Calculated properties

formula & symmetry & case & theory & remark & result \\
\hline
gas-phase dissociation TiF4(NHMe2) → TiF4 + HNMe2 & - & - & ωB97M-V//ωB97X-D3(BJ) & not checked against measurements & bond dissociation energy at 0 K 0.95 eV \\
gas-phase reaction Ru(chd)(CO)2 + HOSiH2OSiH2OH → RuH(OSiH2OSiH2OH)(chd)(CO)2 & - & second reactant: a molecular model of a pair of neighbouring silanols; surface modeled: silica; chd: 1,3-cyclohexadiene & transition-state theory with Eckart tunneling on r2SCAN-D4//ωB97X-D3(BJ) & not checked against measurements; a proton relay through the neighboring OH wasn't searched, and can be far lower & log10 of the rate constant in cm³ molecule⁻¹ s⁻¹ (100 °C, high-pressure limit) -25.1; log10 of the rate constant in cm³ molecule⁻¹ s⁻¹ (200 °C, high-pressure limit) -23.4; log10 of the rate constant in cm³ molecule⁻¹ s⁻¹ (300 °C, high-pressure limit) -22.2; log10 of the rate constant in cm³ molecule⁻¹ s⁻¹ (400 °C, high-pressure limit) -21.4 \\
gas-phase dissociative ionization e⁻ + Sc(OMe) → Sc⁺ + OCH3 + 2 e⁻ & - & - & PBE0-D3(BJ)//ωB97X-D3(BJ) & not checked against measurements & thermochemical threshold energy at 0 K 10.71 eV \\
formation of [Te(HPO$_4$)(OH)$_5$]⁻ and H$_2$O from [TeO(OH)$_5$]⁻ and H$_3$PO$_4$ in aqueous media & - & ligand, in any protonation state: phosphate & LC-ωPBE-D3(BJ)/SMD//B3LYP-D4 with no outer waters & not checked against measurements, and ωB97M-V/SMD's mean absolute error on binding constants is 8.1 log units & log10 of the equilibrium constant at 25 °C 9.1 \\
bare Ru(0001) & - & reaction Ru(tmm)(CO)3 → C7H5O3Ru* + H* (by C-H scission; Ru(tmm)(CO)3 = tricarbonyl(trimethylenemethane)ruthenium) at a full inhibitor layer of methanesulfonic acid (bound by MeSO3H → CH3SO3* + ½ H2; 5.7 per nm²), less one molecule per cell,, 1.57 nm² cell & r2SCAN+rVV10 & the inhibitors move aside, over an unknown barrier & reacting C-H distance at the transition state 1.75 Å; reacting H-Ru distance at the transition state 1.68 Å; reacting C-Ru distance at the transition state 2.06 Å \\
CO on non-crystalline SiO$_2$ with 2.1 O–SiMe3 and 2.1 OH per nm² & - & coverage 0.69 per nm², reacted: C2H3O (with CH3 from the surface, on Si) & ωB97M-V//r2SCAN+rVV10 & not checked against measurements; one small patch, and a learned potential made the glass; the surface is metastable, as it has a lower form; other products may be lower & reactive adsorption energy from the gas (negative if exothermic) 0.05 eV \\
pair of neutral F atoms in vacuum & - & zero of energy at infinitely separated atoms, lowest electronic state obtained & scalar-relativistic ωB97M-V & not checked against measurements & interaction energy (0.3 Å apart) 862.4 eV; interaction energy (0.35 Å apart) 597.3 eV; interaction energy (0.4 Å apart) 418.3 eV; interaction energy (0.45 Å apart) 295.9 eV; interaction energy (0.5 Å apart) 211.3 eV; interaction energy (0.6 Å apart) 109.4 eV \\
single Ni-for-Mo substitution 2.3 Å deep in the Mo/Si-terminated (110) slab of tetragonal MoSi$_2$ & - & - & rev-vdW-DF2 & this method missed its lab check on pure metals & substitution energy (Ni taken from ferromagnetic solid Ni, Mo returned to solid Mo) 1.87 eV; segregation energy (from the like site 4.6 Å deep, negative if this site is favored) -0.23 eV \\
reaction B2* → 2 B* on Ni-terminated δ-Ni2Si(100) (axes b < a < c) & - & - & harmonic transition-state theory on RPBE//rev-vdW-DF2 & the saddle has no imaginary mode on a rigid slab; the surface itself rearranges & log10 of the forward rate constant in s⁻¹ (200 °C) 11.1; log10 of the forward rate constant in s⁻¹ (300 °C) 11.4; log10 of the forward rate constant in s⁻¹ (400 °C) 11.7 \\
diamond cubic Si & Fd-3m & interstitial Ir, charge 0, spin 1/2, about Cs symmetry, nucleus: Si with 4 Si at 2.35 to 2.37 Å, 3.8 Å from the atom with the most spin, mean of 2 alike & hybrid DFT (HSE06) & - & net spin on the atom (in its Voronoi cell) 0.015 electrons; net s spin on the atom (in its PAW sphere) 0.002 electrons; net p spin on the atom (in its PAW sphere) 0.006 electrons \\
reaction Ir(acac)(CO)2(g) + 3 NH3(g) → Ir(s) + 3 HCN(g) + 4 CO(g) + 13/2 H2(g) & - & acac: acetylacetonate & optB88-vdW//rev-vdW-DF2 & this method missed its lab check, putting depositions too far uphill & electronic reaction energy 10.50 eV; reaction free energy with each gas at 1 bar (200 °C) 2.53 eV; reaction free energy with each gas at 1 bar (300 °C) 1.23 eV; reaction free energy with each gas at 1 bar (400 °C) -0.08 eV \\
isolated Al$_2$O$_3$(100) slab of 5 cation layers built from the θ phase (C2/m) & - & orientation given in the axes of a 11.8 × 2.9 × 5.6 Å cell, both faces clean & one-shot HSE06 on r2SCAN+rVV10 orbitals and geometries & not checked against measurements; the k-mesh can miss a band edge & ionisation energy (face with the higher vacuum level) 9.38 eV; ionisation energy (face with the lower vacuum level) 6.76 eV; electron affinity (face with the higher vacuum level) 4.41 eV; electron affinity (face with the lower vacuum level) 1.79 eV; calculated band gap (counting any surface states) 4.98 eV \\
R3m-structured InGaZnO$_4$ with 7.7×10²⁰ Nb atoms per cubic centimeter in place of 6.25% of its Ga atoms & - & gallium and zinc occupying different crystal layers, neutral dopant superlattice, r2SCAN cell parameters of the undoped host, site symmetry m (C$_s$), SOC excluded & TASK on r2SCAN geometries & not checked against measurements; another form is close in energy, and other methods may prefer it & mean energy of the third-lowest majority-spin Nb d level in the conduction band (above the valence band edge) 4.69 eV; bottom of the third-lowest majority-spin Nb d level in the conduction band (above the valence band edge) 4.57 eV; top of the third-lowest majority-spin Nb d level in the conduction band (above the valence band edge) 4.77 eV; filling of the third-lowest majority-spin Nb d level in the conduction band 0.0 %; share on Nb of the third-lowest majority-spin Nb d level in the conduction band 58 % \\
amorphous InGaZnO4 of low density (4.75 g/cm³) & - & Zn atom (bonded to 4 O at 1.89 to 2.05 Å), defect-free, quenched sample 1 & DFT (r2SCAN) & such values missed their lab check; a learned potential made the glass & quadrupole coupling C_Q of ⁶⁷Zn 24.0 MHz; field-gradient asymmetry η 0.52 \\
gas-phase reaction CH3C(CH3)O → CH3CO + CH3 & - & - & optB88-vdW//PBE0-D3(BJ) & - & reaction enthalpy at 298 K 335.7 kJ/mol \\
NiAl & Pm-3m & Ar migration by the interstitial mechanism, at the highest saddle for diffusion in three dimensions, Ar next to 2 Ni and 3 Al, host Al displaced off the lattice sites & DFT (r2SCAN) & - & shortest Ar-Ni distance 2.10 Å; shortest Ar-Al distance 2.16 Å; distance of Ar from the nearest ideal Al site (a vacated one) 1.44 Å; length of Ar's hop 1.05 Å \\